First-principles data

Rh8Zn5B4 in Cmmm, #65, r2SCAN structure, axes c < a < b by r²SCAN + SOC + Boltzmann transport with a constant mean free path (remark: not checked against measurements) → three-axis-averaged transverse orbital Δρ/ρ(0) at Bℓ = 100 T nm (ℓ the mean free path) 2.6 %, three-axis-averaged transverse orbital Δρ/ρ(0) at Bℓ = 1000 T nm (ℓ the mean free path) 67 %, longitudinal orbital MR (three-axis average, field × mean free path = 100 T nm) 1.3 %, longitudinal orbital MR (three-axis average, field × mean free path = 1000 T nm) 26 %
YRu3B2 in P6/mmm, #191, r2SCAN structure by PBEsol + Boltzmann transport with a constant mean free path (remark: not checked against measurements) → three-axis-averaged transverse orbital Δρ/ρ(0) at Bℓ = 100 T nm (ℓ the mean free path) 1.9 %, three-axis-averaged transverse orbital Δρ/ρ(0) at Bℓ = 1000 T nm (ℓ the mean free path) 39 %, longitudinal orbital MR (three-axis average, field × mean free path = 100 T nm) 0.93 %, longitudinal orbital MR (three-axis average, field × mean free path = 1000 T nm) 16 %
ZrCd in P4/nmm, r2SCAN structure by PBEsol + Boltzmann transport with a constant mean free path (remark: not checked against measurements) → three-axis-averaged transverse orbital Δρ/ρ(0) at Bℓ = 100 T nm (ℓ the mean free path) 1.2 %, three-axis-averaged transverse orbital Δρ/ρ(0) at Bℓ = 1000 T nm (ℓ the mean free path) 46 %, longitudinal orbital MR (three-axis average, field × mean free path = 100 T nm) 0.66 %, longitudinal orbital MR (three-axis average, field × mean free path = 1000 T nm) 20 %
antiperovskite Sc3AlC, r2SCAN structure by r²SCAN + Boltzmann transport with a constant mean free path (remark: not checked against measurements; its Fermi surface is small, so slight doping could change this greatly) → three-axis-averaged transverse orbital Δρ/ρ(0) at Bℓ = 100 T nm (ℓ the mean free path) 4.7 %, three-axis-averaged transverse orbital Δρ/ρ(0) at Bℓ = 1000 T nm (ℓ the mean free path) 160 %, longitudinal orbital MR (three-axis average, field × mean free path = 100 T nm) 1.0 %, longitudinal orbital MR (three-axis average, field × mean free path = 1000 T nm) 10 %